Rh(Se2O5)(SeO4) [Cc] was studied in r2SCAN, where its electron density of states mass equals 9.4 m_e, its effective density of conduction states at 300 K equals 7.3e+20 per cm³, its distance to the next conduction band of its spin equals 0.00 eV, its distance to the conduction bottom of the other spin equals 1.60 eV, its hole mass equals 3.5 m_e and its hole density of states mass equals 5.4 m_e.
La3PdPt3 [Imm2] was studied in r2SCAN, where its electrons per atom (filled shells, Pt 5d) equals 9.0 and its band centre from the Fermi level (filled shells, Pt 5d) equals -3.26 eV.
triclinic La$_2$Pb$_4$O$_7$ [P$\bar{1}$] was studied in r2SCAN+rVV10, where its mean Bader charge (Pb) equals 1.19 e, its mean Bader charge (La) equals 2.16 e and its mean Bader charge (O) equals -1.30 e.
orthorhombic Li$_3$Rb$_2$F$_5$ [Ibam] was studied in r2SCAN, where its mean Bader charge (Rb) equals 0.89 e, its mean Bader charge (Li) equals 0.91 e and its mean Bader charge (F) equals -0.90 e.
tetragonal Fe$_3$V$_2$Ti [P4/mmm] was studied in r2SCAN, where its nearest neighbours (V–Fe) equals 2.52 Å and its nearest neighbours (Ti–Fe) equals 2.62 Å.
orthorhombic Zn$_5$Au$_6$Zr [Cmmm] was studied in r2SCAN, where its states at the Fermi level equals 0.28 per eV per atom.
Within r2SCAN+U+rVV10, monoclinic Ti$_2$RbBr$_6$ [C2/m] is found to have a Curie Weiss temperature of 436 K.
The 121Sb Mössbauer spectrum of tetragonal La$_8$Sb$_5$As [I$\bar{4}$] was studied in r2SCAN+rVV10, where its mean isomer shift against InSb equals 1.28 mm/s.